Calculations on PmZnAsO (P4/nmm) (temperature: 300) with Boltzmann equation in PET-OMat, on a structure that the potential relaxed and DFT didn't yield a mean lattice thermal conductivity κ_L at 300 K (BTE, machine learning potential) of 4.55 W/m-K, a MLIP-BTE lattice thermal conductivity κ_L in the best-conducting direction at 300 K of 5.68 W/m-K, a smallest principal value of the MLIP-based BTE lattice thermal conductivity tensor at 300 K of 2.28 W/m-K, a ratio of maximum to minimum directional lattice thermal conductivity at 300 K from the Boltzmann transport equation with a machine learning interatomic potential of 2.50, an orientation-averaged phonon thermal conductivity at 300 K excluding phonon-isotope scattering (BTE with MLIP force constants) of 4.57 W/m-K and a MLIP-BTE average phonon linewidth normalized by frequency at 300 K of 2.63 %.